According to DFT-HSE06, a (010) slab of MgLa2Pt2Al3 (Cm) (4.3-Å-thick slab) has a calculated electronic band gap of 0.00 eV.
At the DFT-HSE06 level, WMo4Si3 (I4/mcm) shows a calculated electronic band gap of 0.00 eV.
At the DFT-r2SCAN level, TaNbNi4Cu2 (Pmm2) shows a calculated electronic band gap of 0.00 eV.
At the OFR2 level, the (100) surface of Sr2InSn (P21/m) (18.7 Å film) shows a calculated electronic band gap of 0.00 eV.
At the GW (G₀W₀@HSE06) level, Y2Cu2O2SeS (Imma) shows a calculated electronic band gap of 2.49 eV.
At the r2SCAN+rVV10 level, a (110) slab of Ti5NiGa4 (P4/mmm) (3.9-Å-thick slab) shows a calculated electronic band gap of 0.00 eV.
According to DFT-HSE06, a (101) film of ZrRh5Al4 (about 9 Å thick (on the ordered crystal's own axes)) has a calculated electronic band gap of 0.00 eV.
According to DFT-HSE06, a (001) slab of TiGeO4 (P21/c) (9.8-Å-thick slab) has a calculated electronic band gap of 3.64 eV.